DFT results

Sc4Ir2Au in R-3m, no. 166
functional: PBEsol
calculated band gap: 0.00 eV

ZrNiCuAl in F-43m, no. 216
functional: MACE-MPA-0 (machine-learned potential)
lowest optical phonon at the zone centre (negative if imaginary): 120.6 cm⁻¹

ordered Hf0.5Ti0.5Se2 in C2/m, no. 12
functional: r²SCAN+D3(BJ)
lattice constant a: 6.329 Å
lattice constant b: 3.658 Å
lattice constant c: 12.22 Å
density: 6.366 g/cm³
mean distance to the nearest neighbour: 2.609 Å
mean distance from Ti to its 6 nearest neighbours: 2.573 Å

LuTi2Al3Ga in Fmm2, no. 42
functional: OFR2
formation energy: -0.47 eV per atom

Al4P2BiSb in P-4m2
functional: r²SCAN
remark: without LO-TO splitting
highest zone-center phonon frequency: 414 cm⁻¹

RbLi2SeCl in I4mm, no. 107
functional: PBEsol
mean electron effective mass: 0.37 electron masses

BeMg3SeTe3 in P3m1
functional: r²SCAN
mean electron effective mass: 0.23 electron masses

Cu2O in Pn-3m, no. 224, +3% [110]/[001] shear strain
functional: DD-r²SCANH
calculated band gap: 1.77 eV
experiment: unstrained Cu2O (Pn-3m): band gap 2.1 eV (298 K)

B2NAs in P-4m2, no. 115, -0.8% [001] uniaxial strain
functional: PBEsol
energy relative to the unstrained cell: 0.793 meV/atom
uniaxial stress, positive in tension: -3.209 GPa

HP1-SiS2, 2 GPa
functional: rVV10
lowest optical phonon at the zone centre (negative if imaginary): 89.87 cm⁻¹

CsRbGa2S4 in C2, no. 5
functional: DD-r²SCANH+SOC
calculated band gap: 5.39 eV

Cs2HgGeS4 in C2, no. 5
functional: PET-OMat-S (machine-learned potential)
shear modulus (Hill average): 4.89 GPa
Young's modulus (Hill average): 13.52 GPa
Poisson's ratio (Hill average): 0.381
longitudinal speed of sound in a polycrystal: 2.451 km/s
transverse speed of sound in a polycrystal: 1.073 km/s
elastic Debye temperature: 112.9 K

CaAlAsO in P63mc, no. 186
functional: PET-MAD-S 1.6+D3(BJ) (machine-learned potential)
volume: 18.2 Å³ per atom

NaTlS in P3m1, no. 156
functional: PBEsol
volume: 26.5 Å³ per atom

LiH in R3m, no. 160, ε_biax = -4.5% in the (0001) plane, all other strains zero
functional: r²SCAN+D4
energy relative to the unstrained cell: 12.79 meV/atom
mean in-plane stress, positive in tension: -6.158 GPa

HfTiNS in P63mc, no. 186
functional: MACE-MPA-0 (machine-learned potential)
bulk modulus: 145 GPa